{"compound": "Pca21 Al:HfO2 (12.5% Al on the cation sublattice, 3.12% compensating V_O on the O sublattice, dopants filling adjacent (001) cation planes in sequence)", "system": "stress-free, Hf28Al4O62 cell", "method": "DFT-r2SCAN", "remark": "not checked against measurements", "mean high-frequency relative permittivity": 4.47}
{"compound": "tetragonal (P42/nmc) ZrO2 with Y on 6.25% of the cation sites, Ga on 6.25% of the cation sites and compensating vacancies on 3.12% of the O sites", "system": "stress-free, one quasi-random Zr28Y2Ga2O62 cell", "method": "r²SCAN+rVV10", "remark": "not checked against measurements", "mean high-frequency relative permittivity": 4.95}
{"compound": "tetragonal (P42/nmc) HfO2 with Al on 3.12% of the cation sites and F on 1.56% of the anion sites", "system": "stress-free, one quasi-random Hf31AlO63F cell", "method": "r²SCAN+rVV10", "remark": "not checked against measurements; the tetragonal cell is distorted, and is tetragonal only on average; the atoms moved further after the cell was relaxed, which leaves some stress", "mean high-frequency relative permittivity": 4.64}
{"compound": "t-phase HfO2 (P42/nmc) with 6.25% Gd (cation-site basis) and 1.56% compensating O vacancies (O-site basis)", "system": "clamped to the polar phase's (001) plane at 0% biaxial strain, in its own lowest orientation, one quasi-random Hf30Gd2O63 cell", "method": "r²SCAN+rVV10", "remark": "not checked against measurements; the tetragonal cell is distorted, and is tetragonal only on average", "mean high-frequency relative permittivity": 4.67}
{"compound": "Be-doped m-Hf0.5Zr0.5O2 (P21/c), 6.25 cat% Be, with 3.12% compensating O vacancies", "system": "stress-free, one quasi-random Hf15Zr15Be2O62 cell", "method": "DFT-HSE06", "remark": "not checked against measurements", "mean high-frequency relative permittivity": 4.23}
{"compound": "noncentrosymmetric orthorhombic Pca2₁ polymorph of ZrO2", "system": "stress-free", "method": "DFT-HSE06", "remark": "not checked against measurements", "mean high-frequency relative permittivity": 4.69}
{"compound": "monoclinic (P21/c) ZrO2 where Nb occupies 6.25% of the cation sites and N occupies 3.12% of the anion sites", "system": "stress-free, one quasi-random Zr30Nb2O62N2 cell", "method": "r²SCAN+rVV10", "remark": "not checked against measurements", "mean high-frequency relative permittivity": 5.10}
{"compound": "monoclinic (P21/c) HfO2 where Al and Ce occupy 6.25% and 3.12% of the cation sites and compensating vacancies occupy 1.56% of the O sites", "system": "stress-free, one quasi-random Hf29Al2CeO63 cell", "method": "DFT-HSE06", "remark": "not checked against measurements", "mean high-frequency relative permittivity": 4.24}
{"compound": "t-phase Hf0.5Zr0.5O2 (P42/nmc) with 3.12% Sr (cation-site basis) and 1.56% compensating O vacancies (O-site basis)", "system": "clamped to the polar phase's (111) plane at -3% biaxial strain, in its own lowest orientation, one quasi-random Zr16Hf15SrO63 cell", "method": "DFT-PBEsol", "remark": "not checked against measurements; the tetragonal cell is distorted, and is tetragonal only on average", "mean high-frequency relative permittivity": 5.13}
{"compound": "silicon-doped tetragonal-phase Hf0.5Zr0.5O2 (P42/nmc), doping level 6.25% of cation sites", "system": "clamped to the polar phase's (001) plane at +1% biaxial strain, in its own lowest orientation, one quasi-random Hf15Zr15Si2O64 cell", "method": "DFT-PBEsol", "remark": "not checked against measurements; the tetragonal cell is distorted, and is tetragonal only on average", "mean high-frequency relative permittivity": 5.15}
{"compound": "Mg-doped m-Hf0.5Zr0.5O2 (P21/c), 6.25 cat% Mg, with 3.12% compensating O vacancies", "system": "stress-free, one quasi-random Hf15Zr15Mg2O62 cell", "method": "DFT-HSE06", "remark": "not checked against measurements", "mean high-frequency relative permittivity": 4.26}
{"compound": "t-phase Hf0.5Zr0.5O2 (P42/nmc) with 6.25% La (cation-site basis) and 1.56% compensating O vacancies (O-site basis)", "system": "stress-free, one quasi-random Hf15Zr15La2O63 cell", "method": "DFT-r2SCAN", "remark": "not checked against measurements; the tetragonal cell is distorted, and is tetragonal only on average", "mean high-frequency relative permittivity": 4.84}